Crystal	Space group	Theory	Remark	Average electron effective mass [m_e]
BaSiCl4F2	#139	AM05	doubtful	0.54
BaSrAl3GaO8	#143	GGA-PBEsol	-	0.39
Pb3SnTe4	#166	r2SCAN+rVV10	doubtful	0.15
GaAl4PSb4	#160	r²SCAN	-	0.14
Al2Ga2P2AsSb	#25	HISS	-	0.28
Sn2Si3Ge3	#6	r²SCAN	doubtful: the gap is so narrow that the bands may be inverted	0.11
Rh4Sb3AsSe4	#146	r2SCAN+SOC	-	0.36
LiZrPdIn	F-43m	r²SCAN	-	0.86
Pb4HgS5	#166	GGA-PBEsol	doubtful	0.17
Sr2PbS3	#164	r²SCAN	-	0.35
Tl2HSBr	P21/m	r²SCAN	-	0.33
NaAgS	#67	PBEsol+D3(BJ)	doubtful: it relaxed to a cell whose proportions differ from the given one's by over 8%	0.35